Fe2PaF11 (space group Ibam); r2SCAN+U; E$_{hull}$ 91 meV/atom; D$_{calc}$ 4.91 g cm⁻³; formation energy E$_f$ calculated with spin–orbit coupling (SOC) -3.158 eV/atom
MoCoP2 (space group P63/mmc); r2SCAN; orbital-resolved DOS at E$_F$ for Mo 4d (eV⁻¹ per Mo atom) 0.52; orbital-resolved DOS at E$_F$ for Co 3d (eV⁻¹ per Co atom) 0.77; orbital-resolved DOS at E$_F$ for P 3p (eV⁻¹ per P atom) 0.21
triclinic MnVO(PO$_4$) (space group P$\bar{1}$); r2SCAN+U; O 2p orbital occupancy per atom 5.1; centroid of the occupied O 2p PDOS (E$_{VBM}$ = 0) -4.64 eV
monoclinic Ta$_3$Mo$_5$ (space group P2/m); r2SCAN; volume-specific absorption cross-section σ$_{abs}$/V of a small sphere in H₂O (400–700 nm) 10 μm²/μm³; volume-specific absorption cross-section σ$_{abs}$/V of a small sphere in H₂O (700–1350 nm) 3.8 μm²/μm³